First-principles data

We ran HSE06 on Pb<sub>2</sub>MgSnS<sub>4</sub> (space group R-3m, rhombohedral) and found that its theoretical band gap is 0.52 eV.

When TiW3S6Se2 (space group R-3m) is calculated with r2SCAN, the density is 6.969 g/cm³, the mean distance to the nearest neighbour is 2.441 Å, the lattice constant a is 6.778 Å, the lattice constant c is 17.06 Å and the mean distance from the W site to its 6 nearest neighbours is 2.460 Å.

We ran PET-OMat-S (machine-learned potential) on Sc3Ir4Zn (space group R-3m) and found that its bulk modulus is 165 GPa.

When C<sub>6</sub>H<sub>9</sub>N<sub>3</sub>Te<sub>2</sub> (space group P2<sub>1</sub>, monoclinic) is calculated with PET-MAD-S 1.6+D3(BJ) (machine-learned potential) (remark: without LO-TO splitting), the highest zone-center phonon is 3365 cm⁻¹.

We ran BLYP on Al<sub>8</sub>SiCN<sub>4</sub>S<sub>2</sub> (space group Amm2, orthorhombic) and found that its theoretical band gap is 0.00 eV.

We ran optB88-vdW on ordered Na<sub>0.5</sub>K<sub>0.5</sub>InO (space group Cm, monoclinic) and found that its electron effective mass is 0.39 electron masses.

We ran TM on Mn3Si (space group Pm-3m) (on the lattice of Mn3Ge) and found that its magnetic moment is 1.33 μB per atom.

When LaZn<sub>2</sub>GaAl (space group Imm2, orthorhombic) (at p = 8 GPa) is calculated with mBEEF, the density of states within about 0.2 eV of the Fermi level is 0.274 states/eV per atom.

When TaW<sub>2</sub>S<sub>2</sub>Se<sub>4</sub> (space group P3m1, trigonal) is calculated with TASK, the density of states within about 0.2 eV of the Fermi level is 0.404 states/eV per atom.

When Cd<sub>3</sub>PtGa<sub>3</sub>Ge<sub>2</sub> (space group P-62m, hexagonal) (at p = 3 GPa) is calculated with MS-B86bl (remark: doubtful), the density of states within about 0.2 eV of the Fermi level is 0.415 states/eV per atom.

We ran PBEsol on W3Se4 (space group P63/m) (on the lattice of Nb3Se4) and found that its elastic constant C44 is 49.57 GPa, its Poisson's ratio (Hill average) is 0.284, its longitudinal speed of sound in a polycrystal is 3.020 km/s, its transverse speed of sound in a polycrystal is 1.659 km/s and its elastic Debye temperature is 199.0 K.

When Lu<sub>6</sub>Se<sub>5</sub> (space group C2/m, monoclinic) ((001) biaxial strain, ε = -1.6%) is calculated with r2SCAN, the volume is 22.9 Å³ per atom.